Calculated properties

* one Y atom on an ideal, vacancy-free GaS ML membrane (freestanding): r2SCAN+rVV10 (remark: not checked against measurements; a trap on the path costs more to leave; assumes that the spin changes freely) barrier to pass through the sheet from where it lands 0.55 eV
* one Bi atom on free-standing pristine monolayer 1H-MoS2: r2SCAN+rVV10 (remark: not checked against measurements; assumes that the spin changes freely) barrier to pass through the sheet from where it lands 7.66 eV
* single Cr atom on freestanding monolayer h-BN with one B vacancy: rev-vdW-DF2 on r2SCAN+rVV10 geometries (remark: not checked against measurements; leaving the opening costs more) barrier to pass through the sheet from where it lands 1.43 eV
* one Bi atom on an ideal, vacancy-free GaSe ML membrane (freestanding): rev-vdW-DF2 on r2SCAN+rVV10 geometries (remark: not checked against measurements; assumes that the spin changes freely) barrier to pass through the sheet from where it lands 2.05 eV
* one Sn atom on free-standing graphene with a six-atom hole (one ring) whose 6 rim atoms each carry one H: rev-vdW-DF2 on r2SCAN+rVV10 geometries (remark: not checked against measurements) barrier to pass through the sheet from where it lands 1.71 eV
* one Au atom on an ideal, vacancy-free GaSe ML membrane (freestanding): HSE06+rVV10 on r2SCAN+rVV10 geometries (remark: not checked against measurements; may not be converged; a trap on the path costs more to leave) barrier to pass through the sheet from where it lands 0.90 eV
* one Mo atom on free-standing monolayer 1H-MoS2 with a vacancy of one Mo and all its six S neighbours: RPBE on r2SCAN+rVV10 geometries (remark: not checked against measurements; the empty opening is metastable; leaving the opening costs more) barrier to pass through the sheet from where it lands 0.78 eV
* one ruthenium atom on an unsupported GaSe monolayer with one selenium vacancy on the upper side: rev-vdW-DF2 on r2SCAN+rVV10 geometries (remark: not checked against measurements; a trap on the path costs more to leave; from below, a trap on the path costs more to leave; the highest hop lies on one face, not in the crossing; assumes that the spin changes freely; leaving the opening costs more) barrier to pass through the sheet from where it lands (from above) 2.74 eV, barrier to pass through the sheet from where it lands (from below) 0.07 eV
* one K atom on a free-standing pristine PtS$_{2}$ monolayer with the octahedral 1T structure: RPBE on r2SCAN+rVV10 geometries (remark: not checked against measurements; assumes that the spin changes freely) barrier to pass through the sheet from where it lands 5.87 eV
* one Au atom on free-standing monolayer 1H-MoSe2 with two Se vacancies, one in each face and as close as they can be: HSE06+rVV10 on r2SCAN+rVV10 geometries (remark: not checked against measurements) barrier to pass through the sheet from where it lands 2.22 eV
* one Cu atom on free-standing graphene with a divacancy whose 4 rim atoms are replaced by N and O in turn: HSE06+rVV10 on r2SCAN+rVV10 geometries (remark: not checked against measurements; leaving the opening costs more) barrier to pass through the sheet from where it lands 0.07 eV
* single Re atom on freestanding monolayer h-BN with one B vacancy: r2SCAN+rVV10 (remark: not checked against measurements; leaving the opening costs more) barrier to pass through the sheet from where it lands 1.12 eV
* Ti single atom on free-standing 1L 1H-MoS$_{2}$ with an opposite-face S divacancy at minimum separation, at 4% biaxial tensile strain: RPBE on r2SCAN+rVV10 geometries (remark: not checked against measurements; leaving the opening costs more) barrier to pass through the sheet from where it lands 2.09 eV
* one Ag adatom on unsupported graphene with one missing C atom, under 4% biaxial tension: r2SCAN+rVV10 (remark: not checked against measurements; leaving the opening costs more) barrier to pass through the sheet from where it lands 1.65 eV
* Pd on free-standing pristine 1L 1H-WSe$_{2}$ under +2% biaxial strain (tensile): rev-vdW-DF2 on r2SCAN+rVV10 geometries (remark: not checked against measurements) barrier to pass through the sheet from where it lands 2.75 eV
* single Na atom on freestanding pristine monolayer 1H-MoSe$_{2}$: HSE06+rVV10 on r2SCAN+rVV10 geometries (remark: not checked against measurements) barrier to pass through the sheet from where it lands 5.53 eV